Computed values

a-SiO2 with a surface OH coverage of 4.1 per nm², reaction O-H* + Mo(cht)(CO)3 → O-Mo(CO)3(cht·H)* (Mo(cht)(CO)3 = tricarbonyl(cycloheptatriene)molybdenum) at a full inhibitor layer of acetic acid (bound by AcOH + OH* → C2H3O2* + H2O; 3.4 per nm²), less one molecule per cell,, 1.45 nm² surface unit cell, gas-phase pressure of 10 Pa / transition-state theory on rev-vdW-DF2//r2SCAN+rVV10 (remark: not checked against measurements; one patch of a glass that a learned potential made; the product can fall back, so it assumes a further step that takes 1 s; the slab has a lower form; with estimated vibrations) / log₁₀ of the net reaction rate per surface site (s⁻¹) at 150 °C, side reactions ignored -11.9 / log₁₀ of the net reaction rate per surface site (s⁻¹) at 250 °C, side reactions ignored -12.4 / log₁₀ of the net reaction rate per surface site (s⁻¹) at 350 °C, side reactions ignored -12.6
a-Al2O3 with a surface OH coverage of 7.2 per nm², reaction O-H* + MoOCl4 → O-MoOCl3* + HCl at a full inhibitor layer of acetylacetone (enol) (bound by Hacac + OH* → C5H7O2* + H2O; 3.6 per nm²), less one molecule per cell,, 1.11 nm² surface unit cell, gas-phase pressure of 10 Pa / transition-state theory on optB88-vdW//r2SCAN+rVV10 (remark: not checked against measurements; from a constrained structure, not a true saddle; one patch of a glass that a learned potential made; the slab has a lower form; with estimated vibrations) / log₁₀ of the net reaction rate per surface site (s⁻¹) at 250 °C, side reactions ignored 4.1 / log₁₀ of the net reaction rate per surface site (s⁻¹) at 400 °C, side reactions ignored 3.8 / log₁₀ of the net reaction rate per surface site (s⁻¹) at 550 °C, side reactions ignored 3.3
clean (110) facet of W, reaction HfCp2Me2 → Hf(C5H5)2Me* + Me* (HfCp2Me2 = bis(cyclopentadienyl)dimethylhafnium) at a full inhibitor layer of acetic acid (bound by AcOH → C2H3O2* + ½ H2; 7.4 per nm²), 1.48 nm² surface unit cell, gas-phase pressure of 10 Pa / transition-state theory on optB88-vdW//r2SCAN+rVV10 (remark: not checked against measurements; from a constrained structure, not a true saddle; the final products' energy is unknown; with estimated vibrations) / log₁₀ of the net reaction rate per surface site (s⁻¹) at 150 °C, side reactions ignored -79.5 / log₁₀ of the net reaction rate per surface site (s⁻¹) at 250 °C, side reactions ignored -65.1 / log₁₀ of the net reaction rate per surface site (s⁻¹) at 350 °C, side reactions ignored -55.2
amorphous Si3N4 with 4.3 NH2 and 4.3 NH per nm², reaction [C5H7O2]* + HfCp(NMe2)3 → NMe2* + [C5H7O2]Hf(C5H5)(NMe2)2 (HfCp(NMe2)3 = (cyclopentadienyl)tris(dimethylamido)hafnium) at a full inhibitor layer of acetylacetone (enol) (bound by Hacac + NH2* → C5H7O2* + NH3; 3.4 per nm²), less one molecule per cell,, 1.16 nm² cell, gas at 10 Pa / transition-state theory on rev-vdW-DF2//r2SCAN+rVV10 (remark: not checked against measurements; from a constrained structure, not a true saddle; its edge-sharing tetrahedra may be unusually reactive; one patch of a glass that a learned potential made; the final products' energy is unknown; the slab has a lower form; with estimated vibrations) / log₁₀ of the net reaction rate per surface site (s⁻¹) at 150 °C, side reactions ignored -48.2 / log₁₀ of the net reaction rate per surface site (s⁻¹) at 250 °C, side reactions ignored -39.8 / log₁₀ of the net reaction rate per surface site (s⁻¹) at 350 °C, side reactions ignored -34.1